Computed values

r2SCAN run on (0001)-oriented Zr4CaSe8 surface (No. 166) finished: ΔE_N* (r2SCAN) = 0.32 eV
r2SCAN run on Hf2NiGa3 (Cm), (31-1) surface, slab: large finished: ΔE_N* (r2SCAN) = -1.90 eV
r2SCAN run on (11-21)-oriented NiMoP surface (No. 189) finished: ΔE_N* (r2SCAN) = -1.49 eV, ΔE_O* (r2SCAN) = -1.37 eV, r²SCAN adsorption energy difference ΔE_N* − ΔE_O* = -0.12 eV
r2SCAN run on (0 0 1)-oriented VTa4Ge3 surface (No. 140), slab: large finished: ΔE_N* (r2SCAN) = -2.59 eV